Simulation summary

## La6Sb5Se (C2/m), 121Sb Mössbauer spectrum
r2SCAN+rVV10 results
mean isomer shift against InSb: 1.09 mm/s